Crystal; System; Method; Remark; Result
a-HfO2 with chemisorbed Mo(NtBu)2(NMe2) (OH: 6.7 nm⁻², bound through O, formed from Mo(NtBu)2(NMe2)2 + O-H* with HNMe2 released); H2 adsorbed, 2.39 nm² surface unit cell; transition-state theory on optB88-vdW//r2SCAN+rVV10; "not checked against measurements; one patch of a glass that a learned potential made; the reference surface relaxed to a lower form"; "Arrhenius activation energy Ea,des for desorption of the intact molecule, T = 250 °C 0.01 eV; log10 of the first-order rate constant for molecular desorption in s⁻¹ at 150 °C 12.6; log10 of the first-order rate constant for molecular desorption in s⁻¹ at 250 °C 12.6; log10 of the first-order rate constant for molecular desorption in s⁻¹ at 350 °C 12.6; log10 of the first-order rate constant for molecular desorption in s⁻¹ at 450 °C 12.6"
a-Si3N4 with 4.3 F/nm² and 4.3 NH/nm²; (1-ethyl-1,4-cyclohexadiene)(ethylbenzene)ruthenium adsorbed, 1.16 nm² surface unit cell; transition-state theory on r2SCAN+rVV10; "not checked against measurements; crowded by its periodic images; one patch of a glass that a learned potential made; the slab has a lower form"; "Arrhenius activation energy Ea,des for desorption of the intact molecule, T = 250 °C 0.85 eV; log10 of the pre-exponential factor for molecular desorption in s⁻¹ at 250 °C 18.3; log10 of the first-order rate constant for molecular desorption in s⁻¹ at 150 °C 8.1; log10 of the first-order rate constant for molecular desorption in s⁻¹ at 250 °C 10.1; log10 of the first-order rate constant for molecular desorption in s⁻¹ at 350 °C 11.4; log10 of the first-order rate constant for molecular desorption in s⁻¹ at 450 °C 12.3"
bare (100) face of TiN; "bis(ethylcyclopentadienyl)ruthenium adsorbed on a full inhibitor layer of phenylphosphonic acid (bound by PhPO3H2 → PC6H6O3* + ½ H2; 4.5 per nm²), less one molecule per cell,, 1.78 nm² surface unit cell"; transition-state theory on r2SCAN+rVV10; "not checked against measurements; with estimated vibrations"; "Arrhenius activation energy Ea,des for desorption of the intact molecule, T = 250 °C 0.60 eV; log10 of the pre-exponential factor for molecular desorption in s⁻¹ at 250 °C 18.2; log10 of the first-order rate constant for molecular desorption in s⁻¹ at 150 °C 11.1; log10 of the first-order rate constant for molecular desorption in s⁻¹ at 250 °C 12.5"
amorphous SiO2 with 4.1 OH per nm²; "tris(cyclopentadienyl)lanthanum adsorbed on a full inhibitor layer of (dimethylamino)trimethylsilane (bound by SiMe3(NMe2) + H* → SiC3H9* + C2H7N; 2.8 per nm²), less one molecule per cell,, 1.45 nm² cell"; transition-state theory on r2SCAN+rVV10; "not checked against measurements; one patch of a glass that a learned potential made; the slab has a lower form; with estimated vibrations"; "Arrhenius activation energy Ea,des for desorption of the intact molecule, T = 250 °C 0.90 eV; log10 of the pre-exponential factor for molecular desorption in s⁻¹ at 250 °C 17.6; log10 of the first-order rate constant for molecular desorption in s⁻¹ at 150 °C 6.8; log10 of the first-order rate constant for molecular desorption in s⁻¹ at 250 °C 8.9; log10 of the first-order rate constant for molecular desorption in s⁻¹ at 350 °C 10.2"
bare Cu(111); "bis(ethylcyclopentadienyl)ruthenium adsorbed on a full inhibitor layer of (dimethylamino)dimethyl(octyl)silane (bound by SiMe2(nOct)(NMe2) → SiC12H28N* + ½ H2; 1.3 per nm²), 1.48 nm² cell"; transition-state theory on rev-vdW-DF2//r2SCAN+rVV10; "not checked against measurements; with estimated vibrations"; "Arrhenius activation energy Ea,des for desorption of the intact molecule, T = 250 °C 0.56 eV; log10 of the first-order rate constant for molecular desorption in s⁻¹ at 150 °C 11.5; log10 of the first-order rate constant for molecular desorption in s⁻¹ at 250 °C 12.8"
(2×1)-O/W(110) with 1/2 ML of O at 3-fold sites; "HfCl4 adsorbed on a full inhibitor layer of aniline (bound by aniline → C6H6N* + ½ H2; 3.5 per nm²), less one molecule per cell,, 1.70 nm² surface unit cell"; transition-state theory on optB88-vdW//r2SCAN+rVV10; "not checked against measurements; the inhibitors move aside, over an unknown barrier; with estimated vibrations"; "Arrhenius activation energy Ea,des for desorption of the intact molecule, T = 250 °C 0.77 eV; log10 of the first-order rate constant for molecular desorption in s⁻¹ at 150 °C 8.0; log10 of the first-order rate constant for molecular desorption in s⁻¹ at 250 °C 9.8; log10 of the first-order rate constant for molecular desorption in s⁻¹ at 350 °C 11.0"
bare Mo(110) slab; "MoCl5 adsorbed on a full inhibitor layer of benzenethiol (bound by PhSH → C6H5S* + ½ H2; 2.0 per nm²), less one molecule per cell,, 1.54 nm² surface unit cell"; transition-state theory on r2SCAN+rVV10; "not checked against measurements; with estimated vibrations"; "Arrhenius activation energy Ea,des for desorption of the intact molecule, T = 400 °C 6.90 eV; log10 of the pre-exponential factor for molecular desorption in s⁻¹ at 400 °C 18.1; log10 of the first-order rate constant for molecular desorption in s⁻¹ at 250 °C -48.4; log10 of the first-order rate constant for molecular desorption in s⁻¹ at 400 °C -33.6; log10 of the first-order rate constant for molecular desorption in s⁻¹ at 550 °C -24.2"
bare Ru(0001) slab; "tricarbonyl(trimethylenemethane)ruthenium adsorbed on a full inhibitor layer of octylphosphonic acid (bound by OctPO3H2 → PC8H18O3* + ½ H2; 5.7 per nm²), less one molecule per cell,, 1.57 nm² surface unit cell"; transition-state theory on r2SCAN+rVV10; "not checked against measurements; the reference layer relaxed to a lower form; with estimated vibrations"; "Arrhenius activation energy Ea,des for desorption of the intact molecule, T = 250 °C 0.47 eV; log10 of the pre-exponential factor for molecular desorption in s⁻¹ at 250 °C 17.6; log10 of the first-order rate constant for molecular desorption in s⁻¹ at 150 °C 11.9; log10 of the first-order rate constant for molecular desorption in s⁻¹ at 250 °C 13.0"